Computed values

(11-1)-oriented SnRuS surface [P2_1/c], S termination above Sn by r2SCAN => outward displacement of the outermost S atoms relative to the slab centre 0.00 angstrom